DFT results

SiH4* → SiH3* + H* on O-precovered, Si-terminated tetragonal MoSi2(112) (7.3 O/nm²) (surface cell area 1.24 nm²) was studied in harmonic transition-state theory on RPBE//rev-vdW-DF2 (remark: the surface itself rearranges; the layer rearranges into a lower form than its reference; the layer has a lower arrangement that the search missed; counts from the reactant's rearranged layer; may include a further rebuilding of the surface), where its log10 of the forward rate constant in s⁻¹ (200 °C) equals 4.1, its log10 of the forward rate constant in s⁻¹ (300 °C) equals 5.4, its log10 of the forward rate constant in s⁻¹ (400 °C) equals 6.3 and its log10 of the backward rate constant in s⁻¹ (300 °C, per site at unit coverages) equals -4.4.
Within r²SCAN with semicore states, a Ga atom (bonded to 4 O at 1.83 to 1.86 Å) in melt-quenched amorphous InGaZnO4 (quench rate 270 K/ps) (melt-quench model no. 1, without defects) (remark: such values missed their lab check; a learned potential made the glass) is found to have a quadrupole coupling C_Q of ⁷¹Ga of 16.8 MHz.
the gas-phase oxidative addition of CH3CH2I to Ni(CO)3 to form Ni(C2H5)I(CO)3 was studied in transition-state theory with Eckart tunneling on r²SCAN-D4//ωB97X-D3(BJ) (remark: the same calculation in ωB97M-V missed its lab check on rates; may be far slower at low pressure; backside and radical paths weren't searched), where its log10 of the rate constant in cm³ molecule⁻¹ s⁻¹ (100 °C, high-pressure limit) equals -24.5, its log10 of the rate constant in cm³ molecule⁻¹ s⁻¹ (200 °C, high-pressure limit) equals -22.4, its log10 of the rate constant in cm³ molecule⁻¹ s⁻¹ (300 °C, high-pressure limit) equals -21.0 and its log10 of the rate constant in cm³ molecule⁻¹ s⁻¹ (400 °C, high-pressure limit) equals -20.0.
An O atom (bonded to 1 In, 2 Ga and 1 Zn; 3.21 Å from the defect) at interstitial H (charge -1; as a hydroxyl; nearest metals Ga at 2.4 Å, In at 2.6 Å, In at 2.7 Å, In at 3.2 Å and In at 3.2 Å) in a-InGaZnO (In:Ga:Zn = 2:2:1) was studied in HSE06 on r²SCAN geometries (remark: such values missed their lab check; a learned potential made the glass; metals trap two of the electrons, and in HSE06 such forms are almost never as stable as charge +1; includes a lasting rearrangement of the glass), where its quadrupole coupling C_Q of ¹⁷O equals -3.01 MHz.
Within r²SCAN+rVV10, a full inhibitor layer of 1-hexyne (bound by BuCCH → C6H9* + ½ H2) on clean Ru(0001) surface (1.57 nm² slab cell, inhibitor loading 6.3 molecules/nm²) is found to have a work function of 3.33 eV.
Within LC-ωPBE-D3(BJ)/SMD//B3LYP-D4, the aqueous oxidation of the Si-H bond of SiH-H on an edge of a ten-atom cage cut from silicon and capped with H, as on a (100) face (a cluster model of silicon) by peracetic acid (1 M etchant, +3 explicit H2O, multi-step oxidation) (remark: this method missed its lab check) is found to have a Gibbs energy of the reactant complex relative to the separated reactants (25 °C) of 18.4 kJ/mol, a Gibbs energy of the intermediate relative to the separated reactants (adduct, 25 °C) of 97.2 kJ/mol, a Gibbs energy of the second transition state relative to the separated reactants (H-O forms, Si-H breaks, O-O breaks and H transfer, 25 °C) of 155.3 kJ/mol and a Gibbs energy of the product complex relative to the separated reactants (25 °C) of -394.4 kJ/mol.
Randomly placed interstitial H atoms in Mo in Im-3m (6.0 per 100 lattice sites, atoms at rest, averaged over directions) was studied in r²SCAN + Kubo-Greenwood on PBEsol geometries (remark: not checked against measurements), where its residual resistivity equals 4.9 μΩ cm and its residual resistivity per defect concentration equals 0.82 μΩ cm per % of sites.
The reaction Si-CH3 + H2 → Si-H + CH4 of one molecule with one Si-CH3 bond in OSG network (SiCOH) of composition Si27C18O45H54 with 1.5 silicon atoms per CH3 group (scissile bond of 1.83 Å chosen to give a low-energy transition structure, attacked Si center bearing 3 O and 1 C, departing C bearing 3 H and 1 Si, angled 110°, 111° and 113° from that bond) was studied in PBE0-D3(BJ) on r²SCAN+rVV10 geometries (remark: the same calculation in r2SCAN+rVV10 missed its lab check on reaction energies; the glass is a bond-switching model), where its reaction energy (from the free gas and the empty glass, with the by-product removed to the gas, negative if favourable) equals -0.09 eV.
One triplet O2 molecule in regular-density glassy SiO2 (structure created by bond switching) (at the critical doorway of a single cell, a ring made of 7 Si and 7 O, centred 2.36 Å from the nearest atom in the unperturbed glass structure, O–O closest approach of 2.48 Å) was studied in r²SCAN on r²SCAN+rVV10 geometries (remark: the same calculation in r2SCAN+rVV10 missed its lab check on average over such films; the glass is a bond-switching model; the search can miss sites where the gas takes an electron or reacts), where its barrier to permeation (highest point of the easiest path through the glass, relative to the free gas) equals 0.95 eV and its barrier to diffusion (highest point of the easiest path through the glass, relative to the lowest site) equals 1.05 eV.
the product complex of the gas-phase abstraction Rh(acac)3 + OH → Rh(CH3C(O)CHC(CH2)O)(acac)2 + H2O (doublet; acac: acetylacetonate) was studied in ωB97X-D3(BJ), where its entropy at 298 K and 1 bar relative to the separated reactants equals -119.6 J/(mol K), its total Hirshfeld charge on the first reactant's atoms equals 0.22 e and its net spin population on the first reactant's atoms equals 1.00.
a free-standing Hf0.5Zr0.5O2 slab (parent phase: antipolar orthorhombic Pbca, orientation: (210), cation layers: 7) (pristine surface, alternating planes of hafnium and zirconium, indexed using lattice parameters 10.0, 5.2 and 5.1 Å) was studied in r²SCAN+rVV10 (remark: not checked against measurements; the k-mesh can miss a band edge), where its electron affinity (from the bulk band edge, face with the higher vacuum level) equals 1.96 eV and its electron affinity (from the bulk band edge, face with the lower vacuum level) equals 1.72 eV.
Within RPBE, a periodically ordered alloy containing 1 Sn_Ge per 2 Ge lattice sites in germanium in Fd-3m (charge-neutral GeSn cell with F-43m symmetry, under [111] uniaxial tensile stress, remaining stresses zero) is found to have a true tensile stress (at 1% tensile strain) of 0.75 GPa, a true tensile stress (at 2.5% tensile strain) of 1.89 GPa, a true tensile stress (at 5% tensile strain) of 3.70 GPa, a true tensile stress (at 7.5% tensile strain) of 5.27 GPa, a true tensile stress (at 10% tensile strain) of 6.56 GPa and a true tensile stress (at 12.5% tensile strain) of 7.45 GPa.
An ordered monolayer of the alkyne C12H5F17 (Si-H* + R-C≡CH → Si-CH=CHR*, R = 1H,1H,2H,2H-perfluorodecyl) on (111) face of Si with one Si–H bond per top-layer atom (coverage 3.13 molecules nm⁻², 2 per surface cell) was studied in r²SCAN+rVV10 on rev-vdW-DF2 geometries (remark: not checked against measurements), where its reaction energy per molecule (from the uncoated surface and the gas, negative if favourable) equals -2.96 eV.
Within r2SCAN, Ru at the Σ5 (001) twist GB in fcc Cu (replacing Cu at the most compressed boundary site, coverage of one solute atom per 0.64 nm²) (remark: this method missed its lab check) is found to have a segregation energy from a substitutional site in bulk Cu (negative if bound) of 0.07 eV.
Ga2O3 in C2/m (β-gallia-type structure, axes b < c < a, β = 104°, in tension along [101], other stresses relaxed) was studied in RPBE, where its true tensile stress (at 1% tensile strain) equals 1.17 GPa, its true tensile stress (at 2.5% tensile strain) equals 2.77 GPa, its true tensile stress (at 5% tensile strain) equals 5.25 GPa, its true tensile stress (at 6.2% tensile strain) equals 6.22 GPa, its true tensile stress (at 7.5% tensile strain) equals 6.99 GPa and its true tensile stress (at 8.3% tensile strain) equals 7.13 GPa.
Within scalar-relativistic ωB97M-V, the strontium–tungsten neutral-atom pair in isolation (zero of energy at infinitely separated atoms, lowest electronic state obtained) (remark: not checked against measurements; lacks spin-orbit coupling, which matters here) is found to have an interaction energy (1.1 Å apart) of 145.2 eV, an interaction energy (1.2 Å apart) of 93.99 eV, an interaction energy (1.3 Å apart) of 61.70 eV, an interaction energy (1.4 Å apart) of 40.28 eV, an interaction energy (1.5 Å apart) of 26.01 eV and an interaction energy (1.6 Å apart) of 16.69 eV.
the Al-terminated θ-CuAl2(110) / 11 atomic planes of Ta-terminated rock-salt TaN(111) / Al-terminated θ-CuAl2(110) junction (stacking sequence from the bottom, 3:7:3 surface-cell match, coherency strain at most 2.1%, relative azimuthal rotation of close-packed rows between neighbours 17° then 17°) was studied in r2SCAN (remark: an idealized interface; a lower structure may exist), where its interlayer spacing (between the TaN and the upper CuAl2) equals 2.26 Å, its shortest N-Al distance (between the TaN and the upper CuAl2) equals 3.52 Å, its shortest N-Cu distance (between the TaN and the upper CuAl2) equals 3.30 Å, its shortest Ta-Al distance (between the TaN and the upper CuAl2) equals 2.77 Å and its shortest Ta-Cu distance (between the TaN and the upper CuAl2) equals 2.53 Å.
the aqueous cleavage of the B-O bond of B(OH)2-OPO(OH)2 (a cluster model of borophosphosilicate glass) by water (helped by H3PO4) (3 additional explicit water molecules, 1 M etchant, associative mechanism) was studied in LC-ωPBE-D3(BJ)/SMD//B3LYP-D4 (remark: this method missed its lab check; the change with temperature is unreliable), where its log10 of the Eyring rate per bond in s⁻¹ (80 °C, 1 mol/L of etchant) equals 7.5 and its log10 of the Eyring rate per bond in s⁻¹ (160 °C, 1 mol/L of etchant) equals 6.9.
Within a collision-limit estimate on r²SCAN-D4//PBE0-D3(BJ), the gas-phase reaction Li(dmamp) → Li + dmamp (dmamp: 1-dimethylamino-2-methyl-2-propoxo) (remark: not checked against measurements) is found to have a log10 of an upper bound on the high-pressure rate constant in s⁻¹ (200 °C) of -23.1, a log10 of an upper bound on the high-pressure rate constant in s⁻¹ (300 °C) of -16.1 and a log10 of an upper bound on the high-pressure rate constant in s⁻¹ (400 °C) of -11.1.
Within a mean-field microkinetic model on r²SCAN+rVV10//rev-vdW-DF2 (worse than guessing on published processes), two-step (AB) thermal ALD of Ir on single-crystal Ir(111), A = IrH(CO)4, B = NH3 (doses: 10 Pa for 2 s then 100 Pa for 10 s, with 5 s purges) (remark: this model missed its lab check; the model has no sink for the precursor's carbon, so any that stays limits growth; self-limited growth) is found to have a net Ir growth per cycle (100 °C) of 2.9 atoms/nm².
Within optB88-vdW//rev-vdW-DF2, the surface reaction H2O_ads → OH_ads + H_ads on Rh(111) with 7.9 × 10¹⁴ cm⁻² of preadsorbed O (surface cell area 1.01 nm²) (remark: not checked against measurements; the layer rearranges into a higher form than its reference, and a lower one may exist; the search may have missed a lower arrangement of the layer) is found to have a reaction energy (each species adsorbed separately) of 1.08 eV.
Within r²SCAN+rVV10, an O vacancy near the interface of HfO2/SiO2 on Si(001) (1.1 Å into the amorphous HfO2 from interface 2, the first interface of SiO2 with HfO2, total charge 0, reaction: the O vacancy + H2 → 2 H on its cations) (remark: one path at one site in one model; the H2 is bound to the site; a doubtful saddle; no saddle lies above both ends; not checked against measurements) is found to have an energy of the transition state relative to the neutral site alone and H2 in the gas of 0.63 eV.
The reaction Si2Cl6(g) + H* → SiCl3* + SiHCl3(g) (exchange with a surface group; the two bonds swap partners) at a surface Ge atom next to Si on H-terminated Si(001)-(2×1) (2.36 nm² supercell) was studied in HSE06-D3(BJ)//r²SCAN+rVV10 with a ωB97M-V cluster correction (remark: not checked against measurements; a lower path may exist), where its activation barrier (from the adsorbed state) equals 2.77 eV, its transition-state energy (relative to the separated reactants) equals 2.12 eV, its reverse barrier (from the adsorbed products) equals 3.34 eV and its overall barrier (largest rise from any state to a later one, desorption included) equals 2.77 eV.
The reaction O-[C4H12NSi]* + HfCp2Cl2 → O-Hf(C5H5)2Cl* + [C4H12NSi]Cl (HfCp2Cl2 = dichlorobis(cyclopentadienyl)hafnium) at a full inhibitor layer of bis(dimethylamino)dimethylsilane (bound by SiMe2(NMe2)2 + H* → SiC4H12N* + C2H7N; 1.7 per nm²) on amorphous HfO2 with 6.7 OH per 100 Å² of surface (in-plane cell area 1.19 nm², pressure of the gas 10 Pa) was studied in transition-state theory on optB88-vdW//r²SCAN+rVV10 (remark: not checked against measurements; from a constrained structure, not a true saddle; one patch of a glass that a learned potential made; with estimated vibrations), where its log10 of the rate constant of the reaction from the adsorbed state in s⁻¹ (250 °C) equals -21.6.
An O atom (bonded to 4 Zn; to 1 In and 3 Zn without the defect; 2.78 Å from the defect) at interstitial H (charge -1; as a hydroxyl; nearest metals Zn at 2.2 Å, Zn at 2.7 Å, In at 2.7 Å, Zn at 2.7 Å and Zn at 2.8 Å) in a-InGaZnO (In:Ga:Zn = 1:1:4) was studied in LAK on r²SCAN geometries (remark: such values missed their lab check; a learned potential made the glass; it may ionize in a larger cell; metals trap two of the electrons, and in HSE06 such forms are almost never as stable as charge +1), where its quadrupole coupling C_Q of ¹⁷O equals -2.15 MHz.
Within r²SCAN+rVV10//rev-vdW-DF2, CH3C adlayer on Si-terminated TiSi2 (C54) (111) (surface cell area 1.36 nm²) (remark: not checked against measurements) is found to have a mean formation energy per adsorbate (0.7 per nm², against CH4(g) and H2(g)) of 2.11 eV, a mean formation energy per adsorbate (2.9 per nm², against CH4(g) and H2(g)) of 2.06 eV, a mean formation energy per adsorbate (4.4 per nm², against CH4(g) and H2(g)) of 2.03 eV and a mean formation energy per adsorbate (8.8 per nm², against CH4(g) and H2(g)) of 2.27 eV.
Within collision-limit rate theory on PW6B95-D3(BJ)//ωB97X-D3(BJ), the gas-phase insertion Al(CH3)2Cl + SiCl2 → Al(SiCl3)(CH3)2 (remark: the same calculation in ωB97M-V missed its lab check on rates; no saddle was found, and the real rate may be far lower; may be far slower at low pressure) is found to have a log10 of an upper bound on the rate constant in cm³ molecule⁻¹ s⁻¹ (100 °C, high-pressure limit) of -9.5, a log10 of an upper bound on the rate constant in cm³ molecule⁻¹ s⁻¹ (200 °C, high-pressure limit) of -9.4, a log10 of an upper bound on the rate constant in cm³ molecule⁻¹ s⁻¹ (300 °C, high-pressure limit) of -9.4 and a log10 of an upper bound on the rate constant in cm³ molecule⁻¹ s⁻¹ (400 °C, high-pressure limit) of -9.6.
the gas-phase reaction SiPh4 → SiPh3 + Ph was studied in a collision-limit estimate on r²SCAN-D4//PBE0-D3(BJ) (remark: not checked against measurements), where its log10 of an upper bound on the high-pressure rate constant in s⁻¹ (200 °C) equals -21.3, its log10 of an upper bound on the high-pressure rate constant in s⁻¹ (300 °C) equals -13.9 and its log10 of an upper bound on the high-pressure rate constant in s⁻¹ (400 °C) equals -8.8.
Within r²SCAN-D4//PBE0-D3(BJ), the gas-phase reaction Hf(NHtBu)(NMe2)3 → Hf(NH2)(NMe2)3 + Me2C=CH2 (remark: not checked against measurements) is found to have an activation enthalpy at 298 K (one step) of 277.9 kJ/mol.
An In atom (neighbours O at 2.03, 2.09, 2.10, 2.15 and 2.24 Å; nearest metal In at 3.21 Å; 5.12 Å from the defect) at an O vacancy (charge +1; the missing O was bonded to 4 In; nearest metals In at 2.0 Å, In at 2.3 Å, In at 2.6 Å, In at 3.4 Å and In at 3.9 Å) in amorphous indium-gallium oxide (3:1 In:Ga) was studied in HSE06 on r²SCAN geometries (remark: not checked against measurements; a learned potential made the glass; it may ionize in a larger cell; this method's Ga and In couplings were 30 to 70% too small in two measured radicals; the isotropic part lacks core polarization; this form is never the stable one in HSE06), where its isotropic ¹¹⁵In hyperfine coupling equals 106 MHz, its principal ¹¹⁵In hyperfine value (smallest in size) equals 103 MHz, its principal ¹¹⁵In hyperfine value (middle in size) equals 103 MHz and its principal ¹¹⁵In hyperfine value (largest in size) equals 111 MHz.
Within r²SCAN+rVV10, the reaction [C5H14NSi]* + CoCp2 → C5H5* + [C5H14NSi]Co(C5H5)* (CoCp2 = bis(cyclopentadienyl)cobalt) at a full inhibitor layer of (dimethylamino)trimethylsilane (bound by SiMe3(NMe2) → SiC5H14N* + ½ H2; 2.0 per nm²), less one molecule per cell, on clean Co(0001) surface (1.47 nm² supercell) (remark: not checked against measurements; from a constrained structure, not a true saddle) is found to have a transition-state energy (relative to the separated reactants) of 1.27 eV and an activation barrier (from the adsorbed state) of 2.41 eV.
adsorption of HF on GaAs(100)-(2×2) with As–As dimers, each bonded to one H (associative (non-dissociative) adsorption at 0.78 nm⁻²) was studied in RPBE-D3//r²SCAN+rVV10 (remark: not checked against measurements), where its adsorption energy (negative if bound) equals -0.24 eV.